First-principles data

Compound & Symmetry & Method & net magnetization [μB/atom] \\
\hline
LiTl$_2$PdF$_6$ & I4/mmm, tetragonal & r²SCAN & 0.00 \\